PBEsol gives the (100) surface of TaVN2 (Imm2) (8.6 Å film) (remark: doubtful: it includes the strain energy of another functional's geometry) a γ_surf of 3.57 J m⁻². PBE gives the (11-20) facet of wurtzite GaSb (P63mc, no. 186) (slab thickness = 8.6 Å) (remark: doubtful: it includes the strain energy of another functional's geometry) a γ_surf of 0.40 J m⁻². SevenNet-0 (machine-learned potential) gives the (010) facet of CdHg2Te3 (Imm2, no. 44) (slab thickness = 6.9 Å) a γ_surf of 0.10 J m⁻². PBE predicts that the (11-20) surface of Ti3Pt3Ge2Si (P3m1) (8.4 Å film) has a γ_surf of 1.93 J m⁻². r²SCAN+D3(BJ) gives the (11-20) surface of Cs2HF (R-3m) (4.3 Å film) (remark: doubtful: it includes the strain energy of another functional's geometry) a γ_surf of 0.25 J m⁻². revPBE gives the (11-20) surface of delafossite CuInO2 (R-3m) (8.3 Å film) (remark: doubtful: it includes the strain energy of another functional's geometry) a γ_surf of 0.84 J m⁻². SevenNet-0 (machine-learned potential) gives the (110) surface of η-AuSn4 (Ccce) (11.5 Å film) a γ_surf of 0.22 J m⁻². r2SCAN predicts that the (11-20) facet of InGa2AlSb4 (R3m, no. 160) (slab thickness = 6.6 Å) has a γ_surf of 0.55 J m⁻². r2SCAN predicts that the (11-20) facet of Zr4C3N (R-3m, no. 166) (slab thickness = 8.3 Å) (remark: doubtful: it includes the strain energy of another functional's geometry) has a γ_surf of 3.33 J m⁻². r2SCAN predicts that the (001) facet of rutile SnO2 (P42/mnm, no. 136) (slab thickness = 8.0 Å) has a γ_surf of 2.24 J m⁻². SevenNet-0 (machine-learned potential) predicts that the (110) facet of RuFe2Ni (P4/mmm, no. 123) (slab thickness = 4.2 Å) has a γ_surf of 1.58 J m⁻². LDA predicts that the (11-20) facet of Na2PtC2 (P-3m1, no. 164) (slab thickness = 9.1 Å) (remark: doubtful: it includes the strain energy of another functional's geometry) has a γ_surf of 0.50 J m⁻². PBEsol predicts that the (11-20) surface of HfSn (R-3m) (9.6 Å film) has a γ_surf of 1.28 J m⁻². PET-OMat-S (machine-learned potential) gives the (11-20) facet of CuPt-ordered Ga2PAs (R3m, no. 160) (slab thickness = 7.8 Å) a γ_surf of 0.61 J m⁻². PBEsol predicts that the (110) facet of MgZnO2 (P4/mmm, no. 123) (slab thickness = 10.5 Å) has a γ_surf of 1.08 J m⁻². MACE-MPA-0 (machine-learned potential) gives the (100) facet of Ag2PdO2 (Immm, no. 71) (slab thickness = 10.7 Å) a γ_surf of 1.09 J m⁻². PET-MAD-S 1.6 (machine-learned potential) predicts that the (010) surface of PdNiGaAs (Pmn21) (16.9 Å film) has a γ_surf of 1.30 J m⁻². PBE+D3(BJ) gives the (010) facet of AlBNP (Cm, no. 8) (slab thickness = 7.7 Å) (remark: doubtful: it includes the strain energy of another functional's geometry) a γ_surf of 0.98 J m⁻². PET-OMAD-S (machine-learned potential) gives the (110) surface of TaMo2SbN2 (P4mm) (4.4 Å film) a γ_surf of 1.09 J m⁻². PET-OMat-S (machine-learned potential) predicts that the (110) surface of ZnSnSb2 (I-42d) (6.7 Å film) has a γ_surf of 0.43 J m⁻². LDA gives the (010) facet of Ga3P2As (Imm2, no. 44) (slab thickness = 5.8 Å) a γ_surf of 1.01 J m⁻². PET-MAD-S 1.6 (machine-learned potential) gives the (010) facet of NbW (Cmmm, no. 65) (slab thickness = 11.3 Å) a γ_surf of 2.80 J m⁻². PW91 predicts that the (100) surface of TaTiSi2 (Cmmm) (7.1 Å film) (remark: doubtful: it includes the strain energy of another functional's geometry) has a γ_surf of 1.91 J m⁻². revPBE gives the (001) facet of FeB-type MnB (slab thickness = 8.2 Å) (remark: doubtful: it includes the strain energy of another functional's geometry) a γ_surf of 3.05 J m⁻². PET-OMAD-S (machine-learned potential) gives the (100) facet of In5As3Sb2 (I-4m2, no. 119) (slab thickness = 4.4 Å) a γ_surf of 0.42 J m⁻². WC predicts that the (11-20) facet of TaCu (R-3m, no. 166) (slab thickness = 5.5 Å) (remark: doubtful: it includes the strain energy of another functional's geometry) has a γ_surf of 2.11 J m⁻². PBE+D3(BJ) predicts that the (100) surface of Ag2CuIn (I-4m2) (8.1 Å film) (remark: doubtful: it includes the strain energy of another functional's geometry) has a γ_surf of 1.34 J m⁻². MACE-MPA-0 (machine-learned potential) predicts that the (100) facet of PdNiGeSi (Pmn21, no. 31) (slab thickness = 6.7 Å) has a γ_surf of 1.31 J m⁻². LDA predicts that the (100) facet of PtPdGeSi (Pmn21, no. 31) (slab thickness = 7.1 Å) (remark: doubtful: it includes the strain energy of another functional's geometry) has a γ_surf of 1.62 J m⁻². PET-OMat-S (machine-learned potential) predicts that the (001) facet of Zr2GeSi3 (C2/m, no. 12) (slab thickness = 22.3 Å) has a γ_surf of 1.35 J m⁻². MACE-MPA-0 (machine-learned potential) gives the (001) facet of MoGeSi (Cmcm, no. 63) (slab thickness = 9.3 Å) a γ_surf of 1.54 J m⁻². PET-OMat-S (machine-learned potential) predicts that the (010) facet of TaNbP2 (Cm, no. 8) (slab thickness = 6.7 Å) has a γ_surf of 2.58 J m⁻².